DFT results

Sn substituting for Sb (site 2 of 3) in Ba2PdCu3Sb4 (space group C222) (1 in 12) was studied in HSE06, where its near-Fermi-level density of states (DOS, window half-width ≈ 0.4 eV) equals 0.321 states/eV per atom.
A neutral potassium vacancy in KTiS2 (space group R3m) (28-atom cell) was studied in r2SCAN+D3(BJ), where its near-Fermi-level density of states (DOS, window half-width ≈ 0.4 eV) equals 0.633 states/eV per atom.
Within PBEsol, a neutral silicon vacancy (site 6 of 9) in ordered Ge0.5Si4.5C (space group Pmm2) (48-atom cell) is found to have a near-Fermi-level density of states (DOS, window half-width ≈ 0.4 eV) of 0.115 states/eV per atom.
Within PBEsol, substitutional cobalt on the iron site in Mn3FeAl4 (space group P4/mmm) (1 in 4) is found to have a near-Fermi-level density of states (DOS, window half-width ≈ 0.4 eV) of 0.750 states/eV per atom, a spin polarization around the Fermi energy of -22.11 % and a max. atomic spin moment ms of 2.188 μ_B.
A neutral carbon vacancy in Ti4SiC2Sb (space group P-6m2) (32-atom cell) was studied in PBEsol, where its near-Fermi-level density of states (DOS, window half-width ≈ 0.4 eV) equals 0.568 states/eV per atom.
Substitutional germanium on the silicon site in ZrPd2Si2 (space group I4/mmm) (1 in 10) was studied in r2SCAN, where its near-Fermi-level density of states (DOS, window half-width ≈ 0.4 eV) equals 0.481 states/eV per atom.
Within rev-vdW-DF2, a neutral rhenium vacancy in CoRe2O8 (space group P-3) (33-atom cell) is found to have a near-Fermi-level density of states (DOS, window half-width ≈ 0.4 eV) of 0.259 states/eV per atom, a spin polarization around the Fermi energy of -61.01 %, a total magnetization of the cell of 9.998 μ_B and a max. atomic spin moment ms of 2.539 μ_B.
Ni2Rh2Pd (space group Immm) was studied in LDA, where its near-Fermi-level density of states (DOS, window half-width ≈ 0.4 eV) equals 1.777 states/eV per atom, its spin polarization around the Fermi energy equals -3.21 % and its max. atomic spin moment ms equals 0.111 μ_B.
Substitutional germanium on the silicon site in Ir3Si (space group I4/mcm) (12.5% Ge) was studied in HISS, where its near-Fermi-level density of states (DOS, window half-width ≈ 0.4 eV) equals 0.343 states/eV per atom.
2H-NbS2 (space group P63/mmc) was studied in rev-vdW-DF2, where its near-Fermi-level density of states (DOS, window half-width ≈ 0.4 eV) equals 0.729 states/eV per atom.
Within HISS, Ti9Zn3CN2 (space group P-3m1) is found to have a near-Fermi-level density of states (DOS, window half-width ≈ 0.4 eV) of 0.451 states/eV per atom.
V3BC (space group Cmcm) was studied in MVS, where its near-Fermi-level density of states (DOS, window half-width ≈ 0.4 eV) equals 0.408 states/eV per atom.